- (201) CoFe2B2 surface in P4/mbm: RPBE RPBE adsorption energy of H -0.34 eV, RPBE adsorption energy of Cl -0.74 eV, hydrogen adsorption energy minus chlorine adsorption energy calculated with the RPBE functional 0.40 eV